r²SCAN+U+rVV10 run on Mn2VI6 (space group C2/m) finished: magnitude of the Mn spin magnetic moment with spin-orbit coupling = 4.63 μB, magnitude of the V spin magnetic moment with spin-orbit coupling = 2.71 μB
r²SCAN run on Ta2Nb3Fe (space group Cmmm) finished: magnitude of the Fe spin magnetic moment with spin-orbit coupling = 1.99 μB
r²SCAN run on CeRhPbH2 (space group P6_3/mmc) finished: magnitude of the Ce spin magnetic moment with spin-orbit coupling = 0.99 μB, total ms (with SOC) = 1.24 μB per formula unit
r²SCAN run on Ce5Tl3 (space group I4/mcm) finished: magnitude of the Ce spin magnetic moment with spin-orbit coupling = 1.17 μB, total ms (with SOC) = 6.87 μB per formula unit
r²SCAN run on AcMgPuO6 (space group P312) finished: magnitude of the Pu spin magnetic moment with spin-orbit coupling = 1.07 μB, total ms (with SOC) = 0.97 μB per formula unit
r²SCAN run on Mn4AuSiC2 (space group P-6m2) finished: magnitude of the C spin magnetic moment with spin-orbit coupling = 0.26 μB
r²SCAN+U run on NiPt12O16 (space group P-1) finished: magnitude of the Ni spin magnetic moment with spin-orbit coupling = 1.68 μB, total ms (with SOC) = 2.02 μB per formula unit
r²SCAN run on Ti2Ir5AlB2 (space group P4/mbm) finished: magnitude of the Ti spin magnetic moment with spin-orbit coupling = 0.35 μB